Computed values

Q: What does r2SCAN+rVV10 on rescaled r2SCAN geometries give for C at a vacancy trap on the N sublattice of hexagonal TaN (tantalum(III) nitride) (No. 187) (nearest neighbors of C: 6 Ta) (remark: not checked against measurements)?
A: The binding energy of interstitial C to the vacancy (positive if they attract, without zero-point energy) is 9.73 eV and the binding energy of interstitial C to the vacancy (positive if they attract, with zero-point energy from r2SCAN) is 9.76 eV.